## tricarbonyl(2,3-dimethylbutadiene)ruthenium adsorbed on bare TiN(100), associative (non-dissociative) adsorption at 0.86 nm⁻²
rev-vdW-DF2 results
remark: the same calculation in r2SCAN+rVV10 missed its lab check
adsorption energy (negative if bound): -1.27 eV

## PH₃(ads) on β-Mo₂N(001) (Mo/N-term.)
RPBE//rev-vdW-DF2 results
remark: the same calculation in rev-vdW-DF2 missed its lab check
adsorption energy (negative if bound): -0.69 eV

## O₂* on Ru(0001)
rev-vdW-DF2 results
remark: this method missed its lab check; some starts fell apart, so it may be short-lived
adsorption energy (negative if bound): -1.00 eV
formation energy (against H2O(g) and H2(g)): 3.85 eV

## hexafluoroacetylacetone (enol) adsorbed on bare NiSi(010), in the setting Pnma, whose b is the shortest axis, coverage 0.89 per nm², intact
r2SCAN+rVV10 results
remark: not checked against measurements; the thin slab distorts; the surface is metastable, as it has a lower form
adsorption energy (negative if bound): -3.09 eV

## surface-bound MoOI₄ on silicon-terminated Mo₅Si₃(110)
RPBE//rev-vdW-DF2 results
remark: the same calculation in rev-vdW-DF2 missed its lab check; some starts fell apart, so it may be short-lived
adsorption energy (negative if bound): -2.35 eV
formation energy (against Mo(s), HI(g), H2O(g) and H2(g)): -3.25 eV

## acetylacetone (enol) adsorbed on hydroxylated rutile SnO2(110), with 4.7 terminal OH and 4.7 bridging OH per nm², associative (non-dissociative) adsorption at 0.78 nm⁻²
r2SCAN+rVV10 results
remark: not checked against measurements; depends on the slab's thickness
adsorption energy (negative if bound): -0.79 eV

## PCl₃ on clean α-Al₂O₃(0001), associative (non-dissociative) adsorption at 0.73 nm⁻²
r2SCAN+rVV10 results
remark: not checked against measurements; at best metastable, as a reacted form is lower in r2SCAN+rVV10
adsorption energy (negative if bound): -0.82 eV

## acetylacetone (enol) adsorbed on Si(111), with one H on each top Si atom, coverage 0.87 per nm², intact
RPBE-D3//r2SCAN+rVV10 results
remark: not checked against measurements; at best metastable, as a reacted form is lower in r2SCAN+rVV10
adsorption energy (negative if bound): -0.34 eV

## AlMe2Cl adsorbed on bare bixbyite In2O3(111), associative (non-dissociative) adsorption at 0.56 nm⁻²
RPA+rSE@PBEsol//r2SCAN+rVV10 results
remark: not checked against measurements; counts from the monomer, though the vapour can be largely dimers
adsorption energy (negative if bound): -2.85 eV

## HBr on the bare (0001) facet of hexagonal La₂O₃, associative (non-dissociative) adsorption at 0.83 nm⁻²
HSE06-D3//r2SCAN+rVV10 results
remark: not checked against measurements; at best metastable, as a reacted form is lower in r2SCAN+rVV10
adsorption energy (negative if bound): -0.39 eV

## Zr(NMe2)4 adsorbed on dried amorphous SiO2, with strained, exposed Si and 1.4 free OH per nm², associative (non-dissociative) adsorption at 0.69 nm⁻²
HSE06-D3//r2SCAN+rVV10 results
remark: the same calculation in r2SCAN+rVV10 missed its lab check; one small patch, and a learned potential made the glass; the surface is metastable, as it has a lower form
adsorption energy (negative if bound): -3.93 eV

## BuSH adsorbed on diamond(100)-(2×1), with one H on each dimer atom, associative (non-dissociative) adsorption at 0.99 nm⁻²
rev-vdW-DF2//r2SCAN+rVV10 results
remark: not checked against measurements
adsorption energy (negative if bound): -0.42 eV